Simulation summary

crystal, space group, system, theory, remark, result
Th2CoC, Cmcm, (010) slab, RPBE, "on the Th side of (010), nearest to Co and Th", dissociation barrier of adsorbed N2 (RPBE) 0.62 eV; DFT-RPBE N2 dissociation barrier starting from the gas-phase molecule 0.33 eV
TaNiSi, Pnma, (210) slab, RPBE, "on (210), next to Si and Ta", dissociation barrier of adsorbed N2 (RPBE) 1.45 eV; DFT-RPBE N2 dissociation barrier starting from the gas-phase molecule 0.92 eV; RPBE transition-state energy for N2 dissociation 0.92 eV
La2Ir5B4, Fmmm, (010) slab, RPBE, "on (010), next to Ir and La", dissociation barrier of adsorbed N2 (RPBE) 1.38 eV; RPBE dissociative adsorption energy of N2 (adjacent fragments) -1.31 eV; RPBE transition-state energy for N2 dissociation 0.199 eV
α-Na2MgPb, -, (0001) slab, RPBE, "on (0001), next to Mg, Na and Pb", dissociation barrier of adsorbed N2 (RPBE) 4.41 eV; DFT-RPBE N2 dissociation barrier starting from the gas-phase molecule 4.34 eV; RPBE dissociative adsorption energy of N2 (adjacent fragments) 2.74 eV; RPBE transition-state energy for N2 dissociation 4.338 eV
ScCoAl, Amm2, (100) surface, RPBE, "on the Sc side of (100), next to Al and Sc", dissociation barrier of adsorbed N2 (RPBE) 1.32 eV
YFe2B2, I4/mmm, (001) slab, RPBE, "on (001), next to B, Fe and Y", dissociation barrier of adsorbed N2 (RPBE) 1.43 eV; DFT-RPBE N2 dissociation barrier starting from the gas-phase molecule 1.02 eV; RPBE dissociative adsorption energy of N2 (adjacent fragments) -1.23 eV; RPBE transition-state energy for N2 dissociation 1.024 eV
FeCo3Al2, P4/mmm, (110) slab, RPBE, "on (110), next to Co and Fe", dissociation barrier of adsorbed N2 (RPBE) 2.12 eV; DFT-RPBE N2 dissociation barrier starting from the gas-phase molecule 1.65 eV; RPBE transition-state energy for N2 dissociation 1.651 eV
Pu3InN, Pm-3m, (111) surface, RPBE, "on (111), next to Pu", dissociation barrier of adsorbed N2 (RPBE) 0.73 eV; DFT-RPBE N2 dissociation barrier starting from the gas-phase molecule 0.21 eV; RPBE transition-state energy for N2 dissociation 0.206 eV
Hf3O, R-3c, (11-23) slab, RPBE, "on (11−23), next to Hf", dissociation barrier of adsorbed N2 (RPBE) 0.37 eV
TmRu3B2, P6/mmm, (10-10) slab, RPBE, "on the TmRu side of (10−10), next to Ru and Tm", dissociation barrier of adsorbed N2 (RPBE) 1.32 eV; DFT-RPBE N2 dissociation barrier starting from the gas-phase molecule 0.21 eV; RPBE dissociative adsorption energy of N2 (adjacent fragments) -0.98 eV; RPBE transition-state energy for N2 dissociation 0.209 eV
Sc10Ge3Sb3, P-62m, (0001) slab, RPBE, "on the ScSb side of (0001), nearest to Sc", dissociation barrier of adsorbed N2 (RPBE) 0.20 eV; DFT-RPBE N2 dissociation barrier starting from the gas-phase molecule 0.03 eV; RPBE dissociative adsorption energy of N2 (adjacent fragments) -4.23 eV
SrEu2Zn, P4/mmm, (001) slab, RPBE, "on the Sr side of (001), next to Eu and Sr", dissociation barrier of adsorbed N2 (RPBE) 1.11 eV; RPBE transition-state energy for N2 dissociation -0.802 eV